When trirutile V2WO6 is calculated with PBEsol+U, the total (electronic + ionic) dielectric constant is 50.6.

When Na2Sb4O7 [C2/c, #15] is calculated with r²SCAN, the Na root mean square displacement (1D RMSD) at 298 K is 0.151 Å, the Sb root mean square displacement (1D RMSD) at 298 K is 0.116 Å and the O root mean square displacement (1D RMSD) at 298 K is 0.132 Å.

We ran r²SCAN on Ga2GeO5 [Cmcm, #63] and found that its Ga root mean square displacement (1D RMSD) at 0 K is 0.037 Å, its Ge root mean square displacement (1D RMSD) at 0 K is 0.033 Å and its O root mean square displacement (1D RMSD) at 0 K is 0.055 Å.

We ran HSE06 + spin-orbit coupling on holes in BaAu2O4 [I41/a, #88] and found that its absolute Seebeck coefficient S(T = 600 K) at doping level N = 1e+18 cm⁻³ is 818 μV K⁻¹, its absolute Seebeck coefficient S(T = 600 K) at doping level N = 1e+19 cm⁻³ is 620 μV K⁻¹, its absolute Seebeck coefficient S(T = 600 K) at doping level N = 1e+20 cm⁻³ is 423 μV K⁻¹ and its absolute Seebeck coefficient S(T = 600 K) at doping level N = 1e+21 cm⁻³ is 232 μV K⁻¹.